Relaxed structures from a DFT study of As on In's site near the interface of HfO2 on In-terminated InAs(001)

They can include metastable forms and reference structures, such as a clean host or a free molecule. Learned potentials proposed many of the starting structures, and made any amorphous part.

A periodic cell (As41H2Hf42In47O95, charge +1, net moment 1 μB), relaxed in r2SCAN:
227
Lattice="12.2171 0 0 0 12.2171 0 -0.5656 0.4822 28.2393" pbc="T T T"
In 5.901 9.498 0.028
In 11.803 3.095 0.278
In 5.936 3.329 0.259
In 8.732 6.847 0.397
In 9.283 11.922 0.432
In 2.748 6.541 0.733
As 2.639 12.115 0.754
As 10.726 7.963 1.618
As 7.47 4.912 1.728
As 10.449 1.58 1.847
As 1.226 4.67 1.751
As 4.557 7.999 1.848
As 7.382 10.813 1.805
As 4.652 1.662 1.877
As 1.289 10.528 2.047
In 2.962 3.197 3.197
In 9.061 9.281 3.24
In 8.926 3.272 3.287
In 11.96 6.264 3.265
In 12.084 0.112 3.395
In 5.966 6.327 3.374
In 6.009 0.142 3.458
In 3.002 9.262 3.559
As 1.417 1.715 4.799
As 10.489 4.737 4.836
As 4.374 4.774 4.809
As 7.51 1.727 4.909
As 1.334 7.699 4.868
As 7.532 7.832 4.857
As 10.485 10.836 4.861
As 4.481 10.871 4.997
In 12.078 3.219 6.338
In 2.872 0.194 6.41
In 9.015 0.162 6.428
In 5.904 3.253 6.361
In 2.861 6.227 6.425
In 8.986 6.261 6.393
In 12.049 9.296 6.36
In 6.019 9.313 6.459
As 4.379 1.74 7.918
As 10.58 1.685 7.893
As 7.42 4.773 7.904
As 4.419 7.779 7.902
As 10.526 7.78 7.906
As 1.383 10.807 7.886
As 1.311 4.748 7.957
As 7.523 10.844 7.991
In 9.02 3.247 9.344
In 5.893 0.165 9.403
In -0.16 12.306 9.405
In 2.852 3.243 9.478
In -0.186 6.316 9.504
In 5.906 6.284 9.478
In 2.909 9.293 9.455
In 9.035 9.255 9.509
As 7.476 1.722 10.81
As 1.297 1.667 10.921
As 4.321 4.832 11.016
As 10.429 4.801 10.963
As 7.434 7.776 11.043
As 10.669 10.708 10.993
As 4.446 10.81 10.966
As 1.357 7.84 11.052
In 8.956 12.26 12.191
In 6.005 3.306 12.321
In 11.938 3.197 12.389
In 2.848 12.347 12.381
In 8.937 6.274 12.617
In 5.976 9.348 12.611
In 2.803 6.332 12.657
In 0 9.356 12.779
As 4.514 1.67 13.673
As 10.226 1.697 13.731
As 7.743 10.798 13.949
As 1.253 4.588 14.026
As 7.342 4.699 14.136
As 10.587 7.663 14.176
As 4.302 7.962 14.182
As 1.524 11.07 14.246
In 6.014 12.35 15.123
In 3.102 3.16 15.236
In 11.819 0.436 15.306
In 8.521 2.734 15.494
In 11.529 5.546 15.51
In 5.594 6.103 15.498
In 9.419 9.423 15.738
In 3.233 9.729 15.948
O 11.071 10.802 16.032
O 10.076 4.144 16.123
O 3.921 4.906 16.072
O 5.149 10.819 16.236
O 6.676 1.703 16.449
O 2.74 1.713 16.621
O -0.145 2.008 16.782
H 8.188 9.32 16.939
O 9.416 1.708 17.178
O 1.564 9.263 17.309
O 8.419 6.547 17.645
O 10.881 8.366 17.566
O 11.781 5.377 17.688
O 5.604 6.35 17.655
Hf -0.267 10.127 17.728
Hf 10.705 3.231 17.82
O 4.119 9.057 17.824
Hf 1.453 1.704 18.021
Hf 3.861 5.298 18.077
Hf 5.662 10.374 18.19
Hf 5.823 1.819 18.272
O 4.686 3.369 18.324
O 0.785 11.951 18.28
Hf 10.226 6.727 18.487
O 7.512 11.413 18.517
O 4.887 12.294 18.513
O 2.269 3.925 18.554
O 10.101 10.902 18.599
O 2.29 6.551 18.708
Hf 9.064 0.506 18.784
Hf 7.069 6.826 18.99
O 6.902 8.898 18.991
O 9.73 4.601 19.143
Hf 2.563 8.689 19.086
O 0.098 3.099 19.203
O 7.537 2.037 19.265
Hf 0.755 5.17 19.434
O 10.015 2.131 19.64
O 2.579 1.296 19.688
O 0.455 9.627 19.666
Hf 8.623 9.976 19.709
O 2.891 10.6 19.77
O 9.006 7.779 19.859
O 11.745 6.873 19.959
O 4.344 5.128 20.06
O 7.215 5.087 20.079
Hf 3.451 3.231 20.244
O 4.321 7.939 20.219
Hf 8.455 3.508 20.307
O 5.329 10.463 20.268
O 5.028 1.908 20.447
Hf 1.213 11.524 20.394
Hf 4.224 12.136 20.477
O 11.713 12.538 20.558
O 8.976 11.856 20.726
O 2.123 4.921 20.989
Hf 11.525 2.382 21.098
O 1.818 7.871 21.122
Hf -0.08 8.425 21.248
O 10.2 9.543 21.214
O -0.313 4.552 21.389
Hf 3.434 6.526 21.417
O 6.856 7.327 21.469
Hf 5.587 8.924 21.539
O 7.649 9.782 21.724
O 1.22 2.539 21.819
O 2.625 12.196 21.843
O 5.791 12.354 21.92
O 9.699 3.243 21.984
O 6.955 3.297 22.03
O 8.851 5.867 22.043
Hf 8.858 7.973 21.999
O 0.382 10.466 22.144
Hf 10.543 11.521 22.057
O 3.712 2.931 22.306
Hf 6.873 5.32 22.284
O 4.974 5.631 22.504
Hf 5.496 1.978 22.598
O 10.837 7.445 22.626
O 11.159 1.175 22.699
Hf 10.53 5.1 22.796
O 4.216 8.068 22.831
Hf 1.387 4.495 22.878
Hf 2.304 1.487 23.233
Hf 7.134 11.413 23.176
O 2.707 5.901 23.324
O 5.558 10.128 23.306
O 9.009 12.264 23.397
O 0.049 5.651 23.84
Hf 9.781 1.949 23.951
O 8.606 8.06 23.974
O 10.799 10.593 23.98
O 4.061 1.043 24.12
O 6.681 1.081 24.096
O 11.067 3.505 24.127
O 0.99 0.419 24.331
O 1.791 3.195 24.33
O 6.821 5.402 24.325
Hf 0.686 10.574 24.319
Hf 4.538 6.184 24.412
Hf 4.237 9.281 24.624
O 9.803 5.723 24.667
O 0.384 8.566 24.662
O 2.706 10.595 24.726
Hf 10.599 7.813 24.778
O 8.357 3.036 24.894
O 7.758 10.547 24.994
O 5.756 7.868 25.125
O 3.183 7.653 25.269
O 4.145 4.548 25.373
O 10.609 0.966 25.494
Hf 9.655 11.216 25.646
Hf 11.563 4.781 25.697
Hf 7.526 8.582 25.707
Hf 8.188 4.895 25.832
Hf 6.956 1.822 25.96
O 9.758 9.131 26.037
Hf 3.802 12.312 26.012
Hf 1.334 7.344 26.07
Hf 0.337 1.043 26.212
O 1.331 5.299 26.192
O 11.516 6.799 26.233
O 0.041 11.092 26.207
O 2.401 1.58 26.336
Hf 2.586 3.704 26.284
O 4.864 10.449 26.258
O 8.215 0.528 26.64
O 8.112 6.76 26.601
O 5.255 1.174 26.732
O 0.113 3.071 26.724
O 6.862 3.659 26.943
O 9.976 4.443 26.994
H 2.872 6.702 27.386
O 1.008 8.457 27.691
O 7.051 8.901 27.674
O 10.053 11.184 27.677
O 2.991 11.629 27.852
O 3.425 4.128 27.977
In -0.449 9.987 28.069
O 0.553 0.802 28.182

A periodic cell (As41H2Hf42In47O95, charge +2), relaxed in r2SCAN:
227
Lattice="12.2171 0 0 0 12.2171 0 -0.5656 0.4822 28.2393" pbc="T T T"
O 0.485 0.482 0.007
In 5.864 9.548 0
In 5.846 3.112 0.125
In 11.791 2.911 0.243
In 8.607 6.792 0.418
In 9.205 11.944 0.418
In 2.694 6.493 0.745
As 0.93 11.417 1.141
As 3.353 11.534 1.402
As 10.635 7.922 1.614
As 1.157 4.617 1.708
As 7.323 4.796 1.675
As 4.597 7.907 1.767
As 7.336 10.831 1.825
As 4.464 1.484 1.921
As 10.277 1.643 1.869
In 2.822 3.174 3.21
In 11.981 6.286 3.23
In 9.02 9.317 3.233
In 8.882 3.378 3.31
In 11.993 0.256 3.366
In 5.935 6.265 3.374
In 6.068 0.203 3.537
In 3.326 9.399 3.455
As 1.394 7.923 4.636
As 4.322 4.732 4.776
As 10.502 4.8 4.833
As 7.509 7.813 4.825
As 10.5 10.858 4.809
As 1.361 1.714 4.859
As 7.53 1.814 4.953
As 4.573 10.939 5.11
In 2.832 6.345 6.282
In 12.075 9.334 6.307
In 9.038 0.184 6.409
In 5.869 3.284 6.396
In 12.049 3.267 6.37
In 8.985 6.298 6.396
In 2.851 0.208 6.456
In 6.063 9.283 6.507
As 10.57 1.707 7.902
As 4.363 1.763 7.938
As 1.325 4.849 7.885
As 7.416 4.805 7.901
As 4.402 7.773 7.88
As 10.55 7.823 7.869
As 1.369 10.81 7.897
As 7.555 10.868 7.986
In 9.004 3.268 9.348
In 5.897 0.175 9.401
In 2.837 3.316 9.447
In -0.163 12.33 9.414
In -0.187 6.348 9.486
In 5.895 6.297 9.481
In 2.91 9.295 9.454
In 9.066 9.282 9.505
As 7.471 1.734 10.811
As 1.301 1.714 10.896
As 10.433 4.824 10.946
As 4.317 4.851 11.022
As 7.443 7.797 11.021
As 10.681 10.727 11.004
As 4.446 10.819 10.957
As 1.355 7.85 11.052
In 8.961 12.279 12.19
In 5.997 3.314 12.325
In 11.934 3.217 12.384
In 2.843 12.372 12.36
In 8.937 6.289 12.607
In 5.977 9.35 12.602
In 2.796 6.343 12.664
In 0.008 9.365 12.788
As 4.506 1.677 13.673
As 10.233 1.708 13.732
As 7.736 10.813 13.938
As 1.249 4.597 14.032
As 7.346 4.706 14.131
As 10.588 7.669 14.176
As 4.308 7.965 14.18
As 1.534 11.084 14.238
In 6.003 12.352 15.122
In 3.093 3.161 15.243
In 11.822 0.433 15.304
In 8.524 2.737 15.494
In 11.526 5.551 15.521
In 5.591 6.098 15.497
In 9.403 9.448 15.706
In 3.237 9.727 15.948
O 11.073 10.799 16.034
O 10.08 4.142 16.133
O 3.919 4.903 16.082
O 5.154 10.812 16.236
O 6.679 1.703 16.443
O 2.753 1.711 16.634
O -0.137 1.999 16.789
H 8.212 9.319 16.945
O 9.421 1.7 17.178
O 1.573 9.255 17.308
O 10.896 8.351 17.589
O 11.788 5.363 17.702
O 5.613 6.339 17.658
O 8.429 6.538 17.654
Hf -0.266 10.11 17.724
Hf 10.713 3.22 17.822
O 4.128 9.043 17.826
Hf 1.46 1.687 18.029
Hf 3.871 5.293 18.087
Hf 5.672 10.361 18.186
Hf 5.828 1.811 18.264
O 4.696 3.366 18.336
O 0.795 11.937 18.288
Hf 10.236 6.715 18.501
O 7.52 11.399 18.517
O 4.896 12.283 18.51
O 2.28 3.914 18.572
O 10.11 10.893 18.609
O 2.292 6.537 18.721
Hf 9.069 0.496 18.78
Hf 7.078 6.815 18.989
O 6.912 8.884 18.995
Hf 2.572 8.674 19.083
O 0.106 3.084 19.21
O 9.733 4.588 19.153
O 7.54 2.029 19.26
Hf 0.765 5.156 19.446
O 10.017 2.116 19.643
O 2.584 1.285 19.703
O 0.464 9.611 19.667
Hf 8.633 9.963 19.712
O 2.9 10.585 19.768
O 9.008 7.761 19.883
O 11.749 6.852 19.974
O 4.35 5.121 20.077
O 7.222 5.088 20.1
Hf 3.464 3.223 20.246
O 4.323 7.916 20.227
Hf 8.455 3.5 20.304
O 5.337 10.448 20.264
O 5.041 1.896 20.445
Hf 1.218 11.503 20.39
Hf 4.231 12.119 20.469
O 11.723 12.522 20.566
O 8.972 11.844 20.733
O 2.132 4.892 21.019
Hf 11.528 2.372 21.094
O 1.82 7.85 21.135
Hf -0.073 8.412 21.249
O 10.201 9.531 21.223
O -0.3 4.533 21.398
Hf 3.432 6.511 21.44
O 6.856 7.323 21.513
Hf 5.578 8.909 21.54
O 7.651 9.773 21.737
O 2.641 12.161 21.85
O 1.208 2.509 21.856
O 5.789 12.336 21.919
O 9.697 3.244 21.984
O 6.956 3.287 22.034
Hf 8.858 7.971 22.02
O 8.847 5.87 22.083
Hf 10.543 11.51 22.055
O 0.389 10.447 22.15
O 3.713 2.885 22.319
Hf 6.868 5.317 22.299
O 4.967 5.612 22.538
Hf 5.508 1.972 22.575
O 10.845 7.429 22.631
O 11.137 1.166 22.689
Hf 10.544 5.1 22.792
O 4.197 8.068 22.835
Hf 1.396 4.453 22.906
Hf 2.301 1.433 23.234
Hf 7.13 11.39 23.164
O 5.555 10.115 23.301
O 2.709 5.867 23.36
O 8.995 12.26 23.417
Hf 9.77 1.965 23.917
O 0.061 5.639 23.852
O 8.654 8.089 24.021
O 10.798 10.596 23.975
O 6.653 1.064 24.09
O 11.082 3.498 24.119
O 4.037 1.008 24.194
O 6.81 5.399 24.347
Hf 0.68 10.566 24.315
O 0.949 12.622 24.32
O 1.83 3.138 24.359
Hf 4.522 6.143 24.456
Hf 4.222 9.286 24.613
O 9.814 5.712 24.672
O 0.396 8.552 24.673
Hf 10.63 7.784 24.774
O 2.682 10.581 24.78
O 8.338 3.052 24.857
O 7.781 10.511 24.995
O 5.748 7.863 25.129
O 3.199 7.644 25.295
O 10.579 0.981 25.476
O 4.104 4.539 25.467
Hf 9.63 11.253 25.609
Hf 11.564 4.764 25.705
Hf 7.488 8.56 25.714
Hf 8.207 4.898 25.834
Hf 6.952 1.865 25.913
Hf 1.35 7.315 26.071
O 9.937 9.156 26.1
Hf 3.856 12.348 26.059
Hf 0.286 0.981 26.23
O 1.338 5.276 26.199
O 11.522 6.775 26.247
O 4.935 10.503 26.175
O 0.022 11.093 26.223
Hf 2.51 3.63 26.323
O 2.327 1.415 26.487
O 8.161 0.558 26.62
O 8.134 6.771 26.603
O 0.175 3.057 26.69
O 5.207 1.379 26.767
O 6.878 3.681 26.935
O 9.981 4.367 26.97
H 2.857 6.679 27.406
O 0.965 8.418 27.697
O 7.016 8.893 27.675
O 9.93 11.191 27.65
In 11.45 9.693 27.826
O 3.326 4.013 28.043
O 3.504 11.512 28.104

A periodic cell (As41H2Hf42In47O95, charge +2), relaxed in r2SCAN:
227
Lattice="12.2171 0 0 0 12.2171 0 -0.5656 0.4822 28.2393" pbc="T T T"
O 0.201 0.762 0.012
In 5.918 9.519 0.056
In 11.846 2.825 0.237
In 5.9 3.344 0.163
In 8.7 6.843 0.398
In 9.338 12.021 0.441
As 3.173 0.038 0.548
In 2.729 6.56 0.774
As 10.697 7.969 1.638
As 1.162 4.646 1.66
As 7.354 4.938 1.716
As 7.43 10.834 1.781
As 1.385 10.978 1.752
As 4.552 1.618 1.868
As 10.241 1.737 1.937
As 4.528 8.05 1.854
In 2.813 3.249 3.2
In 11.941 6.236 3.231
In 12.002 0.304 3.307
In 9.049 9.325 3.256
In 8.768 3.365 3.365
In 5.889 6.381 3.383
In 2.922 9.459 3.372
In 5.978 12.251 3.443
As 1.301 7.818 4.717
As 1.359 1.756 4.828
As 4.328 4.772 4.773
As 10.433 4.786 4.837
As 7.504 7.857 4.842
As 10.52 10.894 4.797
As 7.359 1.747 4.891
As 4.405 10.874 4.997
In 2.809 6.316 6.318
In 12.027 9.331 6.322
In 2.831 0.226 6.417
In 8.973 0.192 6.35
In 5.817 3.274 6.396
In 12.017 3.271 6.35
In 8.952 6.311 6.404
In 5.975 9.319 6.444
As 10.52 1.703 7.861
As 4.318 1.761 7.943
As 1.286 4.828 7.901
As 7.384 4.795 7.887
As 4.376 7.785 7.873
As 10.507 7.828 7.887
As 1.35 10.822 7.873
As 7.495 10.875 7.939
In 8.982 3.269 9.334
In 5.875 0.183 9.388
In 2.883 9.31 9.44
In 12.014 12.33 9.378
In 2.798 3.305 9.461
In 5.87 6.3 9.464
In 12.004 6.353 9.488
In 9.005 9.298 9.484
As 7.453 1.736 10.804
As 1.26 1.697 10.891
As 10.411 4.821 10.942
As 4.429 10.823 10.948
As 4.297 4.85 11.013
As 7.415 7.795 11.014
As 1.339 7.855 11.043
As 10.649 10.727 10.979
In 8.948 12.284 12.181
In 5.985 3.32 12.318
In 11.915 3.218 12.381
In 2.825 12.373 12.351
In 8.924 6.296 12.599
In 5.957 9.352 12.593
In 2.782 6.347 12.655
In -0.014 9.37 12.769
As 4.492 1.68 13.664
As 10.226 1.702 13.733
As 7.725 10.812 13.928
As 1.242 4.594 14.024
As 7.348 4.703 14.125
As 10.58 7.671 14.171
As 4.294 7.968 14.175
As 1.524 11.079 14.23
In 5.999 12.36 15.108
In 3.086 3.16 15.243
In 11.827 0.436 15.302
In 8.534 2.739 15.497
In 11.529 5.554 15.52
In 5.592 6.101 15.475
In 9.403 9.464 15.691
In 3.238 9.734 15.944
O 11.079 10.804 16.045
O 10.091 4.141 16.142
O 3.913 4.912 16.067
O 5.156 10.819 16.229
O 6.698 1.703 16.431
O 2.767 1.709 16.64
O -0.114 2.002 16.79
H 8.238 9.324 16.956
O 9.447 1.696 17.177
O 1.581 9.263 17.317
O 5.626 6.344 17.639
O 8.455 6.534 17.646
O 10.927 8.347 17.591
O 11.813 5.36 17.706
Hf -0.261 10.111 17.733
Hf 10.737 3.216 17.824
O 4.135 9.055 17.823
Hf 1.475 1.68 18.036
Hf 3.876 5.306 18.066
Hf 5.683 10.371 18.176
Hf 5.849 1.819 18.255
O 4.714 3.376 18.313
O 0.806 11.941 18.311
Hf 10.259 6.716 18.501
O 7.535 11.401 18.515
O 4.907 12.294 18.501
O 2.297 3.923 18.563
O 10.125 10.891 18.615
O 2.305 6.543 18.734
Hf 9.087 0.497 18.78
Hf 7.094 6.811 18.971
O 6.911 8.884 19.001
Hf 2.584 8.682 19.084
O 7.567 2.039 19.244
O 0.131 3.073 19.227
O 9.768 4.591 19.155
Hf 0.777 5.147 19.455
O 10.04 2.115 19.644
O 2.609 1.311 19.716
O 0.472 9.613 19.689
Hf 8.64 9.965 19.709
O 2.903 10.597 19.771
O 9.026 7.775 19.861
O 11.764 6.855 19.99
O 4.376 5.133 20.052
O 7.246 5.081 20.075
Hf 3.506 3.233 20.218
O 4.332 7.923 20.212
O 5.341 10.461 20.25
Hf 8.489 3.501 20.298
O 5.084 1.91 20.416
Hf 1.217 11.491 20.415
Hf 4.235 12.132 20.459
O 11.722 12.52 20.58
O 8.986 11.845 20.73
O 2.162 4.866 21.016
Hf 11.545 2.355 21.114
O 1.84 7.848 21.149
O 10.216 9.529 21.241
Hf -0.052 8.406 21.27
O -0.275 4.53 21.401
Hf 3.456 6.5 21.418
O 6.879 7.311 21.48
Hf 5.605 8.908 21.503
O 7.66 9.768 21.718
O 1.201 2.506 21.913
O 2.644 12.155 21.857
O 5.79 12.351 21.901
O 9.731 3.218 21.993
O 7.002 3.288 22.009
O 8.894 5.849 22.044
Hf 8.884 7.956 21.996
Hf 10.544 11.506 22.073
O 0.387 10.474 22.194
O 3.744 2.852 22.3
Hf 6.906 5.321 22.278
Hf 5.552 1.992 22.545
O 4.999 5.583 22.509
O 11.188 1.14 22.737
O 10.868 7.435 22.657
Hf 10.578 5.087 22.804
O 4.242 8.032 22.815
Hf 1.443 4.434 22.91
Hf 7.126 11.396 23.141
Hf 2.32 1.419 23.25
O 5.532 10.127 23.245
O 2.749 5.857 23.336
O 8.986 12.266 23.388
O 0.102 5.607 23.847
Hf 9.78 1.959 23.925
O 8.616 8.046 23.971
O 10.799 10.633 24.037
O 6.64 1.064 24.081
O 4.011 0.959 24.235
O 11.077 3.499 24.151
O 6.86 5.386 24.322
O 1.996 3.154 24.386
Hf 4.562 6.182 24.415
Hf 0.666 10.641 24.381
O 1.091 0.467 24.515
Hf 4.247 9.251 24.573
O 9.84 5.73 24.681
O 0.375 8.625 24.698
Hf 10.6 7.823 24.788
O 2.7 10.546 24.808
O 8.33 3.01 24.87
O 7.717 10.521 24.965
O 5.757 7.86 25.099
O 3.187 7.654 25.26
O 10.531 0.946 25.499
O 4.164 4.655 25.529
Hf 11.597 4.81 25.716
Hf 7.527 8.553 25.703
Hf 9.559 11.21 25.652
Hf 8.23 4.866 25.822
Hf 6.92 1.817 25.939
O 9.721 9.126 26.038
Hf 3.86 12.172 25.997
Hf 1.344 7.455 26.104
O 1.382 5.426 26.195
O 11.538 6.83 26.247
O 4.954 10.453 26.174
Hf 2.509 3.83 26.307
O 0.063 11.101 26.317
Hf 0.12 1.011 26.409
O 0.367 3.141 26.57
O 8.121 6.727 26.608
O 8.146 0.512 26.652
O 5.176 1.249 26.695
O 6.87 3.652 26.934
O 10.033 4.31 26.943
O 2.278 1.086 27.071
H 2.898 6.77 27.431
O 7.028 8.88 27.657
O 9.953 11.145 27.672
O 1.004 8.513 27.753
O 3.338 3.988 28.047
In -0.539 9.969 28.108
O 3.612 11.498 28.135

A periodic cell (As41H2Hf42In47O95, charge +2), relaxed in r2SCAN:
227
Lattice="12.2171 0 0 0 12.2171 0 -0.5656 0.4822 28.2393" pbc="T T T"
O 1.395 0.543 0.046
In 5.897 9.497 0.015
In 5.878 3.203 0.133
In 11.818 3.09 0.259
In 8.678 6.795 0.399
In 9.294 11.919 0.418
In 2.759 6.525 0.732
As 2.781 12.082 0.819
As 10.681 7.951 1.615
As 1.186 4.689 1.73
As 7.388 4.794 1.686
As 4.377 1.508 1.841
As 10.453 1.577 1.824
As 4.556 7.992 1.844
As 7.368 10.822 1.775
As 1.329 10.573 2.031
In 2.795 3.181 3.228
In 9.01 9.271 3.236
In 8.895 3.233 3.272
In 5.93 6.268 3.343
In 11.911 6.25 3.263
In 12.048 0.122 3.401
In 5.901 12.271 3.43
In 2.988 9.216 3.57
As 7.413 1.688 4.832
As 4.33 4.716 4.766
As 10.442 4.71 4.82
As 7.491 7.786 4.827
As 10.458 10.811 4.837
As 1.349 1.685 4.856
As 1.287 7.68 4.853
As 4.434 10.819 5.03
In 5.865 3.221 6.35
In 8.945 0.137 6.376
In 2.841 0.167 6.44
In 12.006 3.207 6.367
In 2.822 6.187 6.398
In 8.95 6.239 6.386
In 12.012 9.278 6.365
In 5.995 9.255 6.464
As 4.352 1.722 7.921
As 10.501 1.65 7.873
As 1.275 4.73 7.949
As 7.381 4.747 7.886
As 4.376 7.734 7.888
As 10.491 7.756 7.896
As 1.342 10.782 7.891
As 7.492 10.815 7.969
In 8.977 3.23 9.345
In 12.006 12.292 9.395
In 5.872 12.357 9.399
In 2.821 3.23 9.479
In 5.873 6.257 9.475
In 12.002 6.303 9.505
In 9.009 9.24 9.505
In 2.881 9.265 9.451
As 7.446 1.699 10.811
As 1.259 1.65 10.905
As 4.294 4.813 11.018
As 10.4 4.784 10.954
As 7.405 7.758 11.03
As 10.641 10.69 10.99
As 4.42 10.788 10.955
As 1.329 7.823 11.051
In 8.937 12.247 12.195
In 5.982 3.29 12.323
In 11.915 3.187 12.385
In 2.822 12.333 12.367
In 8.915 6.265 12.613
In 5.957 9.335 12.606
In 2.781 6.322 12.659
In -0.018 9.348 12.782
As 4.487 1.656 13.666
As 10.211 1.685 13.732
As 7.723 10.784 13.948
As 1.234 4.577 14.021
As 7.33 4.684 14.131
As 10.565 7.658 14.175
As 4.285 7.955 14.179
As 1.511 11.062 14.245
In 6.003 12.352 15.117
In 3.094 3.162 15.233
In 11.814 0.439 15.308
In 8.52 2.727 15.5
In 11.519 5.546 15.509
In 5.588 6.098 15.485
In 9.417 9.429 15.743
In 3.235 9.731 15.951
O 11.064 10.812 16.048
O 10.071 4.142 16.13
O 3.914 4.906 16.072
O 5.149 10.82 16.238
O 6.68 1.702 16.443
O 2.75 1.719 16.628
O -0.14 2.014 16.784
H 8.199 9.351 16.961
O 9.421 1.705 17.192
O 1.57 9.275 17.319
O 5.614 6.352 17.647
O 8.434 6.562 17.646
O 10.888 8.379 17.575
O 11.787 5.386 17.689
Hf -0.262 10.138 17.737
Hf 10.709 3.234 17.822
O 4.127 9.064 17.831
Hf 1.459 1.712 18.022
Hf 3.871 5.305 18.075
Hf 5.675 10.379 18.188
Hf 5.835 1.827 18.269
O 4.696 3.377 18.326
O 0.792 11.962 18.289
Hf 10.239 6.738 18.492
O 7.523 11.421 18.543
O 4.899 12.301 18.511
O 2.278 3.932 18.56
O 10.114 10.918 18.632
O 2.3 6.559 18.711
Hf 9.073 0.516 18.804
Hf 7.077 6.833 18.98
O 6.911 8.902 18.998
O 9.742 4.611 19.15
Hf 2.572 8.698 19.088
O 0.106 3.107 19.207
O 7.545 2.05 19.269
Hf 0.766 5.181 19.431
O 2.582 1.299 19.694
O 10.024 2.14 19.651
O 0.462 9.644 19.677
Hf 8.634 9.983 19.72
O 2.9 10.607 19.781
O 9.022 7.794 19.868
O 11.76 6.886 19.964
O 4.357 5.137 20.063
O 7.229 5.102 20.083
Hf 3.462 3.242 20.241
O 4.334 7.942 20.222
Hf 8.47 3.519 20.314
O 5.337 10.468 20.265
O 5.037 1.915 20.441
Hf 1.228 11.543 20.395
Hf 4.237 12.141 20.472
O 11.716 12.543 20.569
O 8.975 11.867 20.773
O 2.136 4.934 20.995
Hf 11.536 2.399 21.099
O 1.832 7.881 21.129
O 10.213 9.556 21.242
Hf -0.063 8.437 21.252
O -0.296 4.568 21.389
Hf 3.446 6.534 21.42
O 6.867 7.337 21.48
Hf 5.597 8.931 21.533
O 7.661 9.782 21.724
O 1.23 2.55 21.832
O 2.643 12.213 21.852
O 5.827 12.363 21.895
O 6.971 3.311 22.025
O 9.722 3.259 21.991
Hf 8.872 7.978 22.003
O 8.861 5.877 22.052
Hf 10.571 11.529 22.072
O 0.405 10.484 22.164
O 3.731 2.937 22.304
Hf 6.878 5.335 22.273
O 4.98 5.641 22.518
Hf 5.52 1.987 22.574
O 10.852 7.456 22.633
O 11.18 1.185 22.704
Hf 10.547 5.117 22.792
O 4.229 8.088 22.837
Hf 1.395 4.516 22.878
Hf 7.168 11.42 23.133
Hf 2.324 1.505 23.232
O 2.72 5.917 23.339
O 5.58 10.155 23.295
O 9.047 12.262 23.467
O 0.065 5.681 23.844
Hf 9.856 1.955 23.989
O 8.633 8.077 23.986
O 10.853 10.628 24.027
O 4.104 1.053 24.102
O 6.7 1.085 24.078
O 11.117 3.525 24.122
O 0.987 0.458 24.345
O 1.83 3.222 24.324
O 6.833 5.413 24.323
Hf 0.733 10.607 24.333
Hf 4.547 6.205 24.422
Hf 4.262 9.307 24.61
O 9.821 5.732 24.667
O 0.405 8.601 24.683
O 2.752 10.645 24.712
Hf 10.622 7.833 24.779
O 8.398 3.045 24.881
O 7.76 10.545 24.982
O 5.772 7.887 25.12
O 3.201 7.688 25.279
O 4.153 4.597 25.439
O 10.67 0.971 25.536
Hf 9.634 11.233 25.618
Hf 11.575 4.8 25.697
Hf 7.539 8.589 25.708
Hf 8.204 4.912 25.808
Hf 7.005 1.838 25.917
O 9.789 9.163 26.048
Hf 3.885 12.363 25.975
Hf 1.352 7.358 26.066
O 1.336 5.318 26.195
O 11.527 6.82 26.235
O 4.901 10.491 26.245
Hf 0.405 1.019 26.256
O 2.452 1.571 26.28
Hf 2.568 3.712 26.27
O 0.213 11.129 26.294
O 8.228 0.525 26.625
O 8.132 6.766 26.596
O 5.277 1.292 26.74
O 0.148 3.074 26.711
O 6.881 3.668 26.911
O 9.994 4.442 26.987
H 2.891 6.693 27.388
O 1.022 8.45 27.705
O 7.043 8.881 27.679
O 10.11 11.233 27.657
O 3.165 11.691 27.917
O 3.358 4.059 28.016
In -0.473 9.937 28.042
